Formula & Space group & Functional & Result \\
\hline
trigonal Bi5SbSe3Te3 & #156 & r2SCAN+rVV10 & single-crystal elastic constant C44 23.68 GPa; Poisson's ratio νH in the Hill approximation 0.250 \\
L12 YPt3 & Pm-3m & DFT (PBEsol) & single-crystal elastic constant C44 106.7 GPa; Poisson's ratio νH in the Hill approximation 0.309; polycrystalline longitudinal sound velocity 4.326 km/s; vt (polycrystal) 2.276 km/s; Debye temperature from elastic constants 296.1 K \\